Calculated properties

Within rev-vdW-DF2, an adlayer of CuCp on Al/Cu-terminated θ-CuAl2(101) (surface cell area 1.41 nm²) (remark: may be far too high, as forms that rebuild the surface were set aside) is found to have a work function at a coverage of 5.0 per nm² of 4.73 eV and a q_Bader per adsorbate (average, 5.0 nm⁻²) of -0.81 e.

S at a substitutional site next to Ge at a substitutional site in carbon [Fd-3m] (-1 charge state, S = 1/2, symmetry close to Cs) was studied in r²SCAN on HSE06 geometries, where its total carbon spin population equals 0.74 electrons, its total germanium spin population equals 0.01 electrons and its total sulfur spin population equals 0.26 electrons.

Within HSE06 ΔSCF on r²SCAN+rVV10 geometries, a C atom (in C6H16N2Zr; bonded to 2 H, N and C; one of 2 alike) of the adsorbed product of the step O-H* + O-Zr(NEtMe)3* → (O)2Zr(NEtMe)2* + HNEtMe (earlier: Zr(NEtMe)4 binds at O-H and loses NEtMe as HNEtMe) on amorphous InGaZnO4 surface at a coverage of 6.9 OH per nm² (areal coverage of 0.86 per square nanometer) (remark: not checked against measurements; one small patch, and a learned potential made the glass; the surface is metastable, as it has a lower form; the product may have lower forms) is found to have a ΔBE C 1s vs. C bonded to 2 H, N and C in Zr(NEtMe)4(g) of -0.48 eV.

Within LAK on r²SCAN geometries, an O atom (bonded to 2 In and 2 Zn at 1.96 to 2.20 Å) in amorphous InZnO_x (In/Zn = 1/3) (quenched structure 5, no defects) (remark: such values missed their lab check; a learned potential made the glass; the sign means little, as η is near 1) is found to have a nuclear quadrupole coupling constant C_Q of ¹⁷O of 2.27 MHz.

the aqueous conversion of [Cd(C2H4NO2)2(H2O)2] (distorted octahedral, singlet, ligand bound by 2 amine N and 2 carboxyl O) to [Cd(C2H4NO2)2(H2O)] (trigonal bipyramidal, singlet, ligand bound by 2 amine N and 2 carboxyl O) (balanced by liquid water; ligand, in any protonation state: glycinate) was studied in PBE0-D3(BJ)/SMD//B3LYP-D4 with no outer waters (remark: not checked against measurements), where its standard ΔG at 25 °C equals -0.5 kJ/mol.

Within harmonic transition-state theory on optB88-vdW//rev-vdW-DF2, the bond scission step SiH3Cl* → SiH2Cl* + H* on the Ni/Si-terminated (111) facet of NiSi at an initial coverage of 6.9 Cl* per nm² (surface cell area 1.16 nm²) (remark: the same calculation in rev-vdW-DF2 missed its lab check on clean surfaces' barriers; the layer rearranges into a higher form than its reference, and a lower one may exist) is found to have a 300 °C reverse rate constant per site at unit coverages, log10(k/s⁻¹) of 8.1.

Within DFT-PBEsol, a 2-atom Mo cluster on the bare m-WO3(001) surface (minimum-energy configuration found, non-reacted with the surface) (remark: the same calculation in r2SCAN+rVV10 missed its lab check; an atom lies within the surface; may include a change of the surface itself; rests on an intact structure that is metastable against reacting with the surface) is found to have an E_b/n relative to isolated adatoms (positive = attractive) of -0.55 eV and an energy required to detach a single atom from the cluster onto the bare surface as an isolated adatom of -1.09 eV.

the TS of the protolysis MoOCl4(g) + HBr(g) → MoOBrCl3(g) + HCl(g) (reaction path with 2S+1 = 1) was studied in ωB97X-D3(BJ), where its H···Cl separation in the nascent bond equals 1.48 Å and its MBO(H···Cl) for the bond being formed equals 0.54.

Re at the Si position in α-quartz silicon(IV) oxide (q = 0, S = 1/2, approximately C2 symmetry) was studied in PBEsol on HSE06 geometries, where its total oxygen spin population equals 0.28 electrons, its total rhenium spin population equals 0.69 electrons and its total silicon spin population equals 0.03 electrons.

Within RPBE on rescaled r²SCAN geometries, an unsupported nanowire of diameter 0.42 nm with its axis along [111], made of Mo3Al [Pm-3n] (8 atoms per unit cell, composition Al2Mo6) (remark: partly reconstructed from the ideal cut) is found to have a broadened density of states at the Fermi level (E_F in the band gap) of 0.305 states/(eV atom).

Within r²SCAN+rVV10 on rev-vdW-DF2 geometries, an ordered monolayer of the phosphonic acid C12H27O3P (R-PO(OH)2 → RPO3H* + ½ H2, R = dodecyl) on bare Ru(10-10) surface (4.36 molecules/nm², 1 per cell) (remark: this kind of calculation missed its lab check; such changes were mostly too negative) is found to have a work function shift relative to the uncoated surface of -1.47 eV.

a host O atom near the interface of HfO2 on Si(001) (1.2 Å into the amorphous HfO2 from interface 2, the lower (001) face of Si against HfO2, total charge +1, reaction: H in a bond of the channel → H on the interface's O) was studied in DFT-r2SCAN (remark: one path at one site in one model; the reactants have a lower arrangement; not checked against measurements), where its forward activation energy equals 1.09 eV and its reaction energy, ΔE equals -0.66 eV.

Within rev-vdW-DF2, the band of the symmetric C-H stretch of CH2 bonded to two C (one mode per cell) at the reacting site after the step O-H* + Si(nPr)Cl3 → O-Si(nPr)Cl2* + HCl on hydroxylated α-Al2O3(0001), with 15.3 bridging OH per nm² (1.4 nm² cell) (remark: the product may have lower forms) is found to have an average length of the stretching bonds of 1.104 Å.

F on O's site next to Sc on Hf's site in monoclinic HfO2 [P21/c] (charge -1, spin 1/2, on the O site with 3 Hf at a mean 2.08 Å, about C1 symmetry, nucleus: Hf with 7 O at 2.04 to 2.26 Å, 5.67 Å from the atom with the most spin) was studied in DFT-HSE06 (remark: hardly checked against measurements for such a metal; the orbital term is left out, and may be large; the isotropic part lacks core polarization), where its isotropic component of the ¹⁷⁷Hf hyperfine tensor equals 17.8 MHz and its dipolar ¹⁷⁷Hf hyperfine coupling constant T (A∥ = a_iso + 2T) equals -0.44 MHz.

Within DFT-HSE06, Sn on P's site in InAl3P4 [P-43m] (an ordered alloy) is found to have a distance between Sn and its nearest neighbor Al in the +2 charge state of 2.64 Å, a Sn displacement from the ideal lattice site, charge state +2 of 0.35 Å, a distance between Sn and its nearest neighbor Al in the +1 charge state of 2.60 Å, a Sn displacement from the ideal lattice site, charge state +1 of 0.24 Å, a distance between Sn and its nearest neighbor Al in the 0 charge state of 2.57 Å and a Sn displacement from the ideal lattice site, charge state 0 of 0.10 Å.

Within DFT-r2SCAN, V_O defect in the interface region of SiO2 on Si(001) (3.1 Å from interface 2 in a-SiO2, coordinated by 2 Si) (remark: one site in one model; one charge is only metastable; its rebonding leaves an atom further out short of a bond; the defect moves or rebonds away from this site; the same calculation in HSE06 missed its lab check) is found to have a Fermi energy relative to the Si VBM at which charge states 0 and -1 are equally stable of 2.41 eV.

Within HSE06-D3(BJ)//r²SCAN+rVV10, the reaction Co* + 2 Cl* + H(Me2amd)(g) → CoCl(Me2amd)(g) + HCl(g) (Me2amd = N,N'-dimethylacetamidinate) at the added Co atom (originally bonded to 4 Cl) on CoCl2(10-14) with one added CoCl2 unit (1.49 nm² cell) (remark: r2SCAN+rVV10 missed its lab check on which materials etch) is found to have an overall reaction energy per removed atom of 1.54 eV.

the reaction Rh(C2H4)2(acac)* → Rh(C2H4)(acac)* + C2H4* on Rh(211) precovered with 4.5 Si per nm² (1.78 nm² cell, acac: acetylacetonate) was studied in optB88-vdW//rev-vdW-DF2 (remark: the same calculation in rev-vdW-DF2 missed its lab check on clean surfaces' barriers), where its activation energy from the adsorbed reactant equals 0.82 eV and its energy of the activated complex relative to the reactant in the gas phase equals -2.08 eV.

Within r²SCAN+rVV10, HBr on the 2×1 Ge(100) surface, each dimer half SH- and half H-terminated, with the SH ends all on one side of the row (molecular adsorption, coverage 0.78 nm⁻²) is found to have a Br-H(ads)···S hydrogen bond length (shortest, H···S) of 2.06 Å and a largest change in Br-H bond length on adsorption of 0.072 Å.

Within r²SCAN+rVV10, the band of the N-C stretch of CH3 bonded to N (mixed with the N-C stretch of CH2 bonded to C and N; C-C stretch of CH3 bonded to C; one mode per cell) at the reacting site after the step N-Hf(NH2)(NEtMe)2* + NH3 → N-Hf(NH2)2(NEtMe)* + HNEtMe (earlier: Hf(NEtMe)4 binds at N-H and loses NEtMe as HNEtMe, then NH3 replaces the grafted group's NEtMe with NH2, releasing HNEtMe) on (0001) surface of β-Si3N4 bearing 6.0 NH2 and 6.0 NH per square nanometer (cell area 1.5 nm²) (remark: such values missed their lab check in r2SCAN+rVV10; the product may have lower forms) is found to have a harmonic frequency ω of 1132 1/cm.

Within DFT-r2SCAN, a Si antisite on the C site next to Sc at the Si position in 4H-carborundum [P6_3mc] (most stable geometry for each charge state) (remark: not checked against measurements) is found to have a lowest principal elastic dipole moment at charge 0 (positive sign: defect expands the lattice) of 13.2 eV, a middle principal value of the elastic dipole tensor P_ij at q = 0 (positive = expands the crystal) of 42.8 eV and a largest principal value of the elastic dipole tensor in charge state 0 (positive for lattice expansion) of 42.8 eV.

One Ne atom in non-crystalline TiSi2O6 (at one cell's bottleneck, in a ring of 3 Ti, 3 Si and 6 O atoms, centred 2.17 Å from the nearest atom of the undisturbed glass, closest contact Ne to O 2.45 Å) was studied in r²SCAN+rVV10 (remark: a learned potential made the glass), where its hop length d over the migration barrier equals 6.2 Å, its maximum displacement of any glass atom between the initial and final states of the hop equals 0.0 Å, its energy barrier for that single jump from its higher-energy side at coarser settings equals 0.58 eV and its energy barrier for that single jump from its lower-energy side at coarser settings equals 0.58 eV.

Within DFT-r2SCAN, an O atom (bonded to 2 In and 2 Ga; 3.05 Å from the defect) at interstitial H (charge -1; as a hydroxyl; nearest metals Ga at 2.4 Å, Ga at 2.5 Å, In at 2.6 Å, Ga at 2.8 Å and In at 3.2 Å) in amorphous In-Ga-Zn oxide (In:Ga:Zn = 2:3:1) (remark: not checked against measurements; a learned potential made the glass; the structure isn't a minimum in HSE06; metals trap two of the electrons, and in HSE06 such forms are almost never as stable as charge +1; without the cell's charged background, about 0.2 eV higher per unit of positive charge; with the core hole its sign may differ) is found to have an initial-state O 1s binding energy relative to the average for oxygen in the defect-free film of 0.16 eV and an initial-state O 1s core-level shift (CLS) from the same atom's binding energy in the pristine structure of -0.14 eV.

charge-compensated Be-doped tetragonal HfO2 (P42/nmc) with Be on 3.12% of cation sites and vacancies on 1.56% of O sites (coherent with the (111) plane of the polar phase at -2% biaxial strain, in its own most stable orientation, one SQS supercell (Hf31BeO63)) was studied in HSE06 on r²SCAN+rVV10 geometries (remark: not checked against measurements; the tetragonal cell is distorted, and is tetragonal only on average), where its HOMO energy relative to the polar Pca2_1 film, anion-aligned equals -0.11 eV and its conduction-band-minimum shift from the polar Pca21 film's value, anion-aligned equals 0.51 eV.